Rb2CuF5 (P4/mmm) by hybrid DFT (HSE06) => calculated widest band gap in the vicinity of the Fermi level 3.792 eV, calculated energy separation between the highest filled and lowest empty states 3.576 eV, highest spin moment of any atom 1.276 μ_B
InSiTe3 (P-31m), substitutional Rh impurity at the Te site, 5.56% Rh-doped by HSE06+D3(BJ) => calculated widest band gap in the vicinity of the Fermi level 0.803 eV, calculated energy separation between the highest filled and lowest empty states 0.000 eV
ordered K1.5Na0.5FeO4 (P-3m1), substitutional Ru impurity at the Fe site, 1 out of 6 by DD-RSH-CAM (remark: doubtful) => calculated widest band gap in the vicinity of the Fermi level 3.736 eV
SiO2 (Ibam), substitutional Se impurity at the O site (site 1 of 2), 8.33% Se-doped by hybrid DFT (HSE06) => calculated widest band gap in the vicinity of the Fermi level 5.256 eV, calculated energy separation between the highest filled and lowest empty states 5.256 eV; vs observed: undoped SiO2 (hexagonal, P3121): band gap 8.9 eV (direct)
Ga2Al2PAs3 (Pmm2) by PBEsol+D3(BJ) => calculated widest band gap in the vicinity of the Fermi level 1.139 eV, calculated energy separation between the highest filled and lowest empty states 1.139 eV
Be2CuGaTe4 (I-42m) by DFT (PBEsol) => calculated widest band gap in the vicinity of the Fermi level 0.770 eV, calculated energy separation between the highest filled and lowest empty states 0.770 eV
CaMg3O4 (Cmmm) by optB86b-vdW => calculated widest band gap in the vicinity of the Fermi level 4.221 eV, calculated energy separation between the highest filled and lowest empty states 4.221 eV
ordered In0.25Ga0.25Al0.5P (Pmm2), substitutional Ru impurity at the Ga site, 1 out of 4 by SCAN0 (remark: doubtful) => calculated widest band gap in the vicinity of the Fermi level 1.555 eV, calculated energy separation between the highest filled and lowest empty states 1.555 eV
MgLa2GeO6 (R-3) by DD-RSH-CAM => calculated widest band gap in the vicinity of the Fermi level 7.267 eV, calculated energy separation between the highest filled and lowest empty states 7.267 eV
InN (F-43m) by N12-SX => calculated widest band gap in the vicinity of the Fermi level 0.664 eV, calculated energy separation between the highest filled and lowest empty states 0.664 eV; vs observed: band gap 0.61 eV (zincblende, direct)
Hg3S2F2 (I213), substitutional O impurity at the F site, 25% O-doped by hybrid DFT (HSE06) (remark: doubtful: the run may have ended in a false, metastable or unconverged electronic or spin state) => calculated widest band gap in the vicinity of the Fermi level 1.074 eV, calculated energy separation between the highest filled and lowest empty states 0.000 eV
MgCd2O3 (Cmc21), substitutional Zn impurity at the Cd site, 1 out of 12 by hybrid DFT (HSE06) => calculated widest band gap in the vicinity of the Fermi level 2.322 eV, calculated energy separation between the highest filled and lowest empty states 2.322 eV
Ga7Te10 (R32), Ti substituting for Te (site 4 of 5), 1 in 20 by hybrid DFT (HSE06) => calculated widest band gap in the vicinity of the Fermi level 0.980 eV, calculated energy separation between the highest filled and lowest empty states 0.980 eV
Cs2LiSb (Cmcm) by DD-r²SCANH => calculated widest band gap in the vicinity of the Fermi level 2.070 eV, calculated energy separation between the highest filled and lowest empty states 2.070 eV
ordered GaP0.25As0.375Sb0.375 (P3m1), neutral Sb on the As site (site 2 of 3), cell size N_atoms = 48 by r²SCAN0 => calculated widest band gap in the vicinity of the Fermi level 0.793 eV, calculated energy separation between the highest filled and lowest empty states 0.793 eV
ReSeTe, substitutional S impurity at the Se site (site 1 of 2) in a sheet, 1 out of 12 by hybrid DFT (HSE06) => calculated widest band gap in the vicinity of the Fermi level 1.717 eV, calculated energy separation between the highest filled and lowest empty states 1.717 eV
wurtzite-stannite Cu2ZnGeS4 (Pmn21) by PBEsol+D3(BJ) => calculated widest band gap in the vicinity of the Fermi level 0.539 eV, calculated energy separation between the highest filled and lowest empty states 0.539 eV; vs observed: band gap 2.04 eV (orthorhombic)
ilmenite CdSnO3 by hybrid DFT (HSE06) => calculated widest band gap in the vicinity of the Fermi level 2.792 eV, calculated energy separation between the highest filled and lowest empty states 2.792 eV; vs observed: band gap 3.07 eV (ilmenite)
Ge3PO4F3 (P1), substitutional S impurity at the O site (site 3 of 4), 12.5% S-doped by hybrid DFT (HSE06) => calculated widest band gap in the vicinity of the Fermi level 4.687 eV, calculated energy separation between the highest filled and lowest empty states 4.687 eV
hexagonal Y2O3 (P-3m1), substitutional Ta impurity at the Y site, 1 out of 18 by r²SCAN+rVV10 => calculated widest band gap in the vicinity of the Fermi level 2.959 eV, calculated energy separation between the highest filled and lowest empty states 0.000 eV; vs observed: undoped Y2O3 (cubic, Ia-3): band gap 5.6 eV
Sr4AuN2I (R-3m) by hybrid DFT (HSE06) => calculated widest band gap in the vicinity of the Fermi level 1.371 eV, calculated energy separation between the highest filled and lowest empty states 1.371 eV
Mg2InCr3S8 (R-3m), substitutional Fe impurity at the Mg site, 1 out of 4 by DFT (r2SCAN) (remark: not the ground state) => calculated widest band gap in the vicinity of the Fermi level 0.724 eV, calculated energy separation between the highest filled and lowest empty states 0.000 eV
BeZnGe2As4 (I-42m) by hybrid DFT (HSE06) => calculated widest band gap in the vicinity of the Fermi level 0.514 eV, calculated energy separation between the highest filled and lowest empty states 0.514 eV
TiBi2FeO6 (R3) by hybrid DFT (HSE06) => calculated widest band gap in the vicinity of the Fermi level 2.301 eV, calculated energy separation between the highest filled and lowest empty states 2.301 eV, highest spin moment of any atom 3.546 μ_B
MgPb2SnSe4 (P-1), neutral Se-site vacancy (next to 1 Mg, 3 Pb and 2 Sn), cell size N_atoms = 32 by DFT (PBEsol) => calculated widest band gap in the vicinity of the Fermi level 0.285 eV, calculated energy separation between the highest filled and lowest empty states 0.285 eV
GeS2 (P42/nmc) by DD-r²SCANH => calculated widest band gap in the vicinity of the Fermi level 2.680 eV, calculated energy separation between the highest filled and lowest empty states 2.680 eV; vs observed: GeS2 (phase not stated): band gap 3.4 eV
Mo2RuTe4 (P1) by TASK => calculated widest band gap in the vicinity of the Fermi level 0.396 eV, calculated energy separation between the highest filled and lowest empty states 0.396 eV
β-TaNO by RS-DDH => calculated widest band gap in the vicinity of the Fermi level 3.011 eV, calculated energy separation between the highest filled and lowest empty states 3.011 eV; vs observed: band gap 2.4 eV
Li3SbS4 (I-42m) by hybrid DFT (HSE06) => calculated widest band gap in the vicinity of the Fermi level 3.400 eV, calculated energy separation between the highest filled and lowest empty states 3.400 eV
S (P3221) by M08-SO => calculated widest band gap in the vicinity of the Fermi level 5.814 eV, calculated energy separation between the highest filled and lowest empty states 5.814 eV; vs observed: S (Fddd): band gap 2.5 eV
PbHgSSe (P3m1) by hybrid DFT (HSE06) => calculated widest band gap in the vicinity of the Fermi level 1.412 eV, calculated energy separation between the highest filled and lowest empty states 1.412 eV
Pb3SnSe3Te (Amm2) by hybrid DFT (HSE06) => calculated widest band gap in the vicinity of the Fermi level 0.239 eV, calculated energy separation between the highest filled and lowest empty states 0.239 eV